Calculated properties

crystal, space group, case, functional, remark, result
MgRh2Pt, P4/mmm, "neutral Rh vacancy, periodic cell with 32 atoms", PBEsol, -, DOS within ~0.4 eV of EF 0.910 states/eV per atom
Fe6GaGe, P-6m2, "neutral N in an interstitial position, periodic cell with 24 atoms", MS-B86bl, -, DOS within ~0.4 eV of EF 0.617 states/eV per atom; near-EF spin polarization -21.41 %; total spin moment ms of the cell 40.49 μ_B; maximum local spin moment 2.452 μ_B
TaPt3S4Se4, P3m1, "neutral Se vacancy (site 4 of 4), 36-atom cell", HSEsol, -, DOS within ~0.4 eV of EF 0.258 states/eV per atom
La2TiZnBi2O2, P-4m2, -, HSEsol, -, DOS within ~0.4 eV of EF 0.449 states/eV per atom
Sc2Pt3Al, R-3m, "Hf atom occupying a Sc lattice site, doped with 6.25% hafnium", PBEsol, -, DOS within ~0.4 eV of EF 0.587 states/eV per atom
GeSi8C, Imm2, "neutral interstitial Ge, periodic cell with 50 atoms", GFN1-xTB (tight binding), -, DOS within ~0.4 eV of EF 0.074 states/eV per atom
NbAu2, P6/mmm, "Ge atom occupying a Nb lattice site, 1 out of 9", r²SCAN, -, DOS within ~0.4 eV of EF 0.452 states/eV per atom
Ta2TiC3, Pmmm, "neutral Ta-on-Ti antisite, 48-atom cell", r²SCAN, -, DOS within ~0.4 eV of EF 0.303 states/eV per atom
MoSi3C4, Pmm2, "neutral Mo vacancy, periodic cell with 32 atoms", r2SCAN+SOC, -, DOS within ~0.4 eV of EF 0.260 states/eV per atom
Ta2Mo2CN3, P3m1, -, LDA, -, DOS within ~0.4 eV of EF 0.321 states/eV per atom
Ni3AgCu2Al8, Pm, -, r²SCAN, -, DOS within ~0.4 eV of EF 0.370 states/eV per atom
K2TaSnO6, Fm-3m, "Ge atom occupying a Sn lattice site, 1 out of 4", OFR2, -, DOS within ~0.4 eV of EF 0.477 states/eV per atom
1T-TiTe2, P-3m1, "Cl atom occupying a Te lattice site, 1 out of 18", rev-vdW-DF2, -, DOS within ~0.4 eV of EF 0.576 states/eV per atom
Ti3Ge, Pm-3n, "Sb atom occupying a Ge lattice site, 1 out of 8", HSEsol, -, DOS within ~0.4 eV of EF 0.990 states/eV per atom
CaSc2Zn9, C2/m, "neutral Zn-on-Sc antisite defect, periodic cell with 36 atoms", r²SCAN, -, DOS within ~0.4 eV of EF 0.447 states/eV per atom
MoVS4, -, atomically thin sheet, r²SCAN, -, DOS within ~0.4 eV of EF 0.496 states/eV per atom
A15 Nb3Ge, Pm-3n, "Sb substituting for Nb, 1 in 24", r2SCAN+SOC, -, DOS within ~0.4 eV of EF 0.782 states/eV per atom
ScCuGa2, P4/mmm, -, r²SCAN, -, DOS within ~0.4 eV of EF 0.462 states/eV per atom
Sc2HfIr9, P4/mmm, -, HSE06, -, DOS within ~0.4 eV of EF 0.667 states/eV per atom
RuSn2, I4/mcm, "Fe atom occupying a Ru lattice site, doped with 12.5% iron", PBEsol, -, DOS within ~0.4 eV of EF 0.654 states/eV per atom; near-EF spin polarization -10.82 %; total spin moment ms of the cell 2.469 μ_B; maximum local spin moment 2.268 μ_B
NbCo4Pt, F-43m, "neutral Pt-on-Co antisite, 24-atom cell", PBEsol, -, DOS within ~0.4 eV of EF 1.370 states/eV per atom; near-EF spin polarization -52.05 %; total spin moment ms of the cell 15.47 μ_B; maximum local spin moment 1.136 μ_B
ScPtIn2, C2/m, "neutral O in an interstitial position, periodic cell with 32 atoms", TASK, -, DOS within ~0.4 eV of EF 0.387 states/eV per atom
TiIr2Al8, Immm, -, HSE06, "doubtful: the average over energy may be far from the value at the Fermi level itself, and can even change the other way", DOS within ~0.4 eV of EF 0.240 states/eV per atom
Hf3Zr2C4N, R-3m, "O substituting for N, 1 in 4", r²SCAN, -, DOS within ~0.4 eV of EF 0.185 states/eV per atom